DFT results

1. p(2×1)-O/W(110) (0.5 ML, threefold hollow), surface W atom (bonded to O and 10 W, and to In of the adsorbate; 1.2 Å below the adsorbate-free surface's top heavy atom; one of 2 alike) beside the adsorbed product of the step InMe3 → InMe2* + Me*, coverage 0.88 per nm²: r2SCAN ΔSCF on r2SCAN+rVV10 geometries (remark: its lab check passed, but had no case like this; the product may have lower forms) core-level W 4f7/2 binding energy (from the Fermi level, calibrated to one measured line) 31.44 eV, core-level W 4f7/2 binding-energy shift (relative to the substrate's own line) 0.04 eV, initial-state part of the W 4f7/2 shift (relative to the substrate's own line) 0.19 eV, final-state (screening) part of the W 4f7/2 shift (relative to the substrate's own line) -0.15 eV